Computed values

compound  symmetry  method  result
W6Mo (14-50)  #148  r2SCAN meta-GGA  surface energy 3.5 J/m2
BaCdSbF  P4/nmm  r2SCAN meta-GGA  electronic permittivity by r2SCAN 8.01
Li2FeSiO4  Pmn21  r²SCAN+U  magnetic moment 0.0 μB/atom
AsTeSe2  P1  optB86b-vdW  barrier to sliding 12.29 meV/Å²; barrier to sliding, at the harder gap if there are two 12.29 meV/Å²
Mg2CdSe3  Cc  the study of doping limits (r²SCAN+rVV10, against HSE06's band edges)  n-type doping limit below the conduction-band bottom -0.30 eV; p-type doping limit above the valence-band top 0.25 eV
Bi3TaO7  #20  HSE06 hybrid DFT  calculated least direct gap 3.53 eV; calculated band gap with spin-orbit coupling 3.00 eV
tetradymite-type Bi2Te2Se  -  optB86b-vdW  step in the vacuum level across a free layer 0.00 eV
Lu17Al6CrO36  P1  r2SCAN meta-GGA  volume 12 Å³/atom